At the r2SCAN+rVV10 level, CsCl-type thallium bromide shows a TO phonon wavenumber at the Brillouin zone centre of 44.8 cm^-1. In the lab, TlBr (Pm-3m) shows a zone-centre TO phonon of 5.6 meV (CsCl type, 4 K). At the hybrid DFT (HSE06) level, CsCl-type thallium chloride shows a TO phonon wavenumber at the Brillouin zone centre of 22.0 cm^-1. In the lab, TlCl (Pm-3m) shows a zone-centre TO phonon of 63 cm⁻¹ (infrared reflectivity oscillator fit). According to revPBE+D3, FeSb2O4 in P42/mbc (remark: D3 may have made this false; the highest polar mode's) has a TO phonon wavenumber at the Brillouin zone centre of 667 cm^-1. According to B3LYP, aluminum nitride in F-43m, cubic has a TO phonon wavenumber at the Brillouin zone centre of 650 cm^-1. In the lab, AlN (F-43m) shows a zone-centre TO phonon of 651 cm⁻¹ (zincblende). According to revPBE+D3, zircon-type lutetium orthovanadate in I4₁/amd, tetragonal (remark: the highest polar mode's) has a TO phonon wavenumber at the Brillouin zone centre of 808 cm^-1. At the vdW-DF3-opt2 level, NaCl-type strontium selenide shows a TO phonon wavenumber at the Brillouin zone centre of 138 cm^-1. Experimentally, it has a zone-centre TO phonon of 141 cm⁻¹. At the PET-MAD, harmonic, on a structure that the potential relaxed and DFT didn't level, rock-salt NaBr in Fm-3m shows a TO phonon wavenumber at the Brillouin zone centre of 139 cm^-1. Experiment gives it a zone-centre TO phonon of 135 cm⁻¹ (far-infrared spectroscopy). According to optB88-vdW, ZB gallium arsenide has a TO phonon wavenumber at the Brillouin zone centre of 252 cm^-1. In the lab, it shows a zone-centre TO phonon of 269 cm⁻¹ (zincblende, 300 K, high-resistivity, oscillator fit to infrared data). According to r2SCAN0, YLF in I4₁/a, tetragonal (remark: the highest polar mode's) has a TO phonon wavenumber at the Brillouin zone centre of 453 cm^-1. According to hybrid DFT (HSE06), wolframite nickel tungstate (remark: the highest polar mode's) has a TO phonon wavenumber at the Brillouin zone centre of 882 cm^-1. According to revPBE+D3, tungsten oxytetrachloride in I4, tetragonal (remark: D3 may have made this false; the highest polar mode's) has a TO phonon wavenumber at the Brillouin zone centre of 801 cm^-1. According to revPBE, CaWO4 in I41/a (remark: the highest polar mode's) has a TO phonon wavenumber at the Brillouin zone centre of 762 cm^-1. According to HSE06+D3, Mg3Al2Si3O12 in Ia-3d (remark: the highest polar mode's) has a TO phonon wavenumber at the Brillouin zone centre of 1003 cm^-1. At the DFT (PBEsol) level, zinc-blende BP in F-43m shows a TO phonon wavenumber at the Brillouin zone centre of 812 cm^-1. Experimentally, it has a zone-centre TO phonon of 24.6 THz, or 821 cm⁻¹. According to DFT (r2SCAN), diamond-cubic Ge in Fd-3m has a TO phonon wavenumber at the Brillouin zone centre of 297 cm^-1 and a long-wavelength LO phonon frequency ωLO of 297 cm^-1. Measurements on it find a zone-centre TO phonon of 9.02 THz (diamond) and a zone-centre LO phonon of 300 cm⁻¹ (diamond, degenerate with TO). According to PET-OMat, harmonic, on a structure that the potential relaxed and DFT didn't, cadmium oxide in Fm-3m, cubic has a TO phonon wavenumber at the Brillouin zone centre of 231 cm^-1. Experimentally, it has a zone-centre TO phonon of 32.5 meV. At the DFT (r2SCAN) level, orthorhombic palladium diselenide (remark: the highest polar mode's) shows a TO phonon wavenumber at the Brillouin zone centre of 250 cm^-1. At the r2SCAN+D3 level, layered LiCoO2 in R-3m (remark: the highest polar mode's) shows a TO phonon wavenumber at the Brillouin zone centre of 592 cm^-1. At the DFT (r2SCAN) level, cubic aluminum antimonide shows a TO phonon wavenumber at the Brillouin zone centre of 314 cm^-1. Experimentally, AlSb (F-43m) has a zone-centre TO phonon of 319 cm⁻¹ (300 K). According to r2SCAN+D3, rock-salt EuS in Fm-3m has a TO phonon wavenumber at the Brillouin zone centre of 205 cm^-1. Experimentally, it has a zone-centre TO phonon of 178.4 cm⁻¹ (cubic, IR measurement). At the r2SCAN+D4 level, spinel mercury chromium sulfide (remark: the highest polar mode's) shows a TO phonon wavenumber at the Brillouin zone centre of 364 cm^-1. At the PBE+D3 level, orthorhombic Sb2Se3 in Pnma (remark: the highest polar mode's) shows a TO phonon wavenumber at the Brillouin zone centre of 214 cm^-1. According to DFT (PBEsol), wurtzite gallium nitride in P6₃mc, hexagonal (remark: the highest polar mode's) has a TO phonon wavenumber at the Brillouin zone centre of 545 cm^-1. When it is measured, the zone-centre TO phonon is 533 cm⁻¹. According to RPBE, gahnite (zinc aluminate) (remark: the highest polar mode's) has a TO phonon wavenumber at the Brillouin zone centre of 606 cm^-1.